Simulation summary

compound  space group  system  theory  remark  formation energy [eV]
MgTl2SnTe4  I-42m  neutral Sn interstitial, 32-atom cell, from the pure elements  WC  doubtful: it includes the strain energy of another functional's geometry  1.16
triclinic Ag3 As1 O4  #2  neutral interstitial As, 32-atom cell, from the pure elements  MACE-MPA-0 (machine-learned potential)  -  1.40
orthorhombic Ga3 Pd1 Sc4  #25  neutral C in an interstitial position, 32-atom cell, from the pure elements  HSE06  doubtful: it includes the strain energy of another functional's geometry  -0.07
vacancy-ordered double perovskite Rb2ZrCl6  -  neutral interstitial Cl, 36-atom cell, from the pure elements  SevenNet-l3i5 (machine-learned potential)  -  0.32
ZrTiTe4  P2/m  neutral N interstitial, 48-atom cell, from the pure elements  LDA  doubtful: it includes the strain energy of another functional's geometry  -0.53
orthorhombic Hf1 P1 V2  #63  neutral vanadium vacancy defect, 24-atom cell, from the pure elements  MS-B86bl  doubtful: it includes the strain energy of another functional's geometry  2.97
MgPtAl  Pnma  neutral Mg vacancy, 24-atom cell, from the pure elements  r2SCAN+rVV10  doubtful: it includes the strain energy of another functional's geometry  2.38
Hf4PtSe6Te4  P3m1  neutral Pt-on-Se antisite (site 4 of 6), 45-atom cell, from the pure elements  SevenNet-0 (machine-learned potential)  doubtful: it includes the strain energy of another functional's geometry  2.17
tetragonal O1 Pb2 Zr6  #128  neutral interstitial O, 36-atom cell, from the pure elements  HSE06  doubtful: it includes the strain energy of another functional's geometry  -2.76
triclinic B2 Na2 Se7  #2  neutral B vacancy defect, 44-atom cell, from the pure elements  PBEsol  -  1.92
orthorhombic Al1 Hf2 Si2  #71  neutral Al vacancy defect, 30-atom cell, from the pure elements  HSE06  doubtful: it includes the strain energy of another functional's geometry  0.43
rhombohedral Cd1 Pb2 Se4 Sn1  #166  neutral Pb vacancy defect, 32-atom cell, from the pure elements  HSE06  doubtful: it includes the strain energy of another functional's geometry  1.35
trigonal Ga1 Mg1 Sc1  #157  neutral Sc vacancy defect, 27-atom cell, from the pure elements  LDA  doubtful: it includes the strain energy of another functional's geometry  2.75
monoclinic Ge1 O5 Sc2  #15  neutral O vacancy defect (site 7 of 8), 48-atom cell, from the pure elements  r2SCAN+rVV10  -  7.10
Ta2SiGe  Pmm2  neutral Si vacancy, 32-atom cell, from the pure elements  MACE-MPA-0 (machine-learned potential)  doubtful: it relaxed to a cell whose proportions differ from the given one's by over 8%  1.23
monoclinic Al1 K3 O3  #12  neutral K vacancy defect (site 2 of 3), 28-atom cell, from the pure elements  HSE06  doubtful: it includes the strain energy of another functional's geometry  3.54
monoclinic Ag5 Se6 Sn1  #12  neutral antisite Se on the Ag sublattice (site 2 of 3), 36-atom cell, from the pure elements  r2SCAN+rVV10  -  0.59
Li2AgBiCl6  R3  neutral Bi-on-Li antisite (site 2 of 2), 30-atom cell, from the pure elements  r2SCAN  -  3.81
tetragonal Bi1 Mg2 O4  #141  neutral O vacancy defect, 28-atom cell, from the pure elements  optPBE-vdW  doubtful: it includes the strain energy of another functional's geometry  1.48
tetragonal As4 Au1 La2 Pd3  #115  neutral As vacancy defect (site 3 of 3), 30-atom cell, from the pure elements  r2SCAN  -  1.81
monoclinic Nb2 P3 Ta1  #8  neutral antisite Nb on the Ta sublattice (site 2 of 2), 48-atom cell, from the pure elements  N12  doubtful: it includes the strain energy of another functional's geometry  -0.18
monoclinic Cd2 S3 Se3 Zn4  #6  neutral S vacancy defect (site 2 of 3), 24-atom cell, from the pure elements  r2SCAN  -  3.54
monoclinic Al4 As1 In4 P7  #6  neutral Al vacancy defect (site 4 of 4), 32-atom cell, from the pure elements  PBEsol  -  4.35
V3Al  Cmmm  neutral V vacancy (next to 4 Al and 10 V), 36-atom cell, Al-rich  r2SCAN  -  2.30